Simulation summary

Compound  Symmetry  System  Method  Remark  Work function [eV]
EuGa4  I4/mmm  (100) surface, 8.6 Å film  HISS  -  4.10
NbMoS3Se  -  atomically thin sheet  hybrid DFT (HSE06)  doubtful  6.08
V5Cr3 intermetallic  -  slab model of the (110) surface, about 8 Å thick, with Fe for the outermost Cr  MS1  -  4.50
Zr2Ru3PdSi3  Amm2  (010) surface, 21.7 Å film  hybrid DFT (HSE06)  -  3.73
RhAg8 intermetallic  I4/mmm, no. 139  (100) face, 8.5 Å film  hybrid DFT (HSE06)  doubtful  4.03
MnP-type PdGe  Pnma  (110) surface, 9.1 Å film  DFT (PBEsol)  -  4.50
Mg3RuRh2Sn3 intermetallic  P-62m, no. 189  (10-10) face, 6.5 Å film  r2SCAN+D3(BJ)-ATM  -  4.23
Ba2PtAuAl4 intermetallic  -  slab model of the (010) surface, about 8 Å thick (on the ordered crystal's own axes)  GAM  -  3.63
MgSc3In2 intermetallic  -  slab model of the (110) surface, about 8 Å thick, with Al for the outermost In  HSEsol  -  3.90
Ag2Al  P4/nmm  (100) surface, 7.1 Å film  DFT (PBEsol)  -  4.04
MgTi4Rh5 intermetallic  P4/mmm, no. 123  (110) face, 8.8 Å film  DFT (r2SCAN)  -  4.33
Zr5Fe4Co intermetallic  P4/mmm, no. 123  (110) face, 8.9 Å film  DFT (PBEsol)  -  4.12
AlPSiS  -  neutral silicon-on-aluminum antisite defect (Si_Al) in a sheet, 48-atom cell  r2SCAN+D4  doubtful  4.27
PdAu2Sn2 intermetallic  C2/c, no. 15  (001) face, 9.8 Å film  DFT (PBEsol)  -  4.52
Sn5Se6 (tin selenide)  C2/m, no. 12  (010) face, 6.1 Å film  DFT (r2SCAN)  -  4.64
Cr2Fe  Fmmm  (010) surface, 9.7 Å film  DFT (r2SCAN)  doubtful: the cells may be in different spin or electronic states, so their differences needn't come from the stated change  4.62
SrGa5 intermetallic  P6/mmm, no. 191  (11-20) face, 11.4 Å film  DFT-LDA  -  3.56
La4Ag3Sn intermetallic  I4/mmm, no. 139  (100) face, 8.1 Å film  DFT (PBEsol)  -  3.20
Sc5SiSe4  -  slab model of the (100) surface, about 9 Å thick ({310} on the underlying cubic axes)  DFT (r2SCAN)  -  3.07
IrCo7Ni2 intermetallic  C2/m, no. 12  (100) face, 18.7 Å film  DFT (PBEsol)  -  4.48
Y5Ru4Ni intermetallic  P4/mmm, no. 123  (101) face, 6.6 Å film  DFT (PBEsol)  -  3.51
V2AuS4 (vanadium gold sulfide)  Imm2, no. 44  (100) face, 4.7 Å film  hybrid DFT (HSE06)  -  4.91
Y3Pt2AgIn3 intermetallic  P-62m, no. 189  (10-10) face, 20.0 Å film  r2SCAN+rVV10+SOC  -  3.57
SrMgLaIn intermetallic  P4mm, no. 99  (110) face, 8.4 Å film  r2SCAN+SOC  -  3.11
TaW3N4  P-6m2  (11-20) surface, 7.2 Å film  vdW-DF3-opt2  -  4.73
La2Sb (lanthanum antimonide)  P4/nmm, no. 129  (101) face, 8.2 Å film  DFT-LDA  -  2.57
Hf2Nb3TiC6 (hafnium niobium titanium carbide)  C2/m, no. 12  (100) face, 9.5 Å film  DFT (r2SCAN)  -  3.55
Tm2Ni2Al intermetallic  Immm, no. 71  (010) face, 5.3 Å film  DFT (PBEsol)  -  3.70
SrCa2Au3 intermetallic  P4/mmm, no. 123  (101) face, 13.8 Å film  r2SCAN+SOC  -  3.12
Ba3CuIn intermetallic  C2/m, no. 12  (110) face, 8.4 Å film  r2SCAN+SOC  -  2.08
Nb4NiInC2  P-6m2  (11-20) surface, 4.7 Å film  DFT (r2SCAN)  -  3.92
HfTi2Se (hafnium titanium selenide)  Cmcm, no. 63  (110) face, 9.9 Å film  r2SCAN+SOC  -  3.30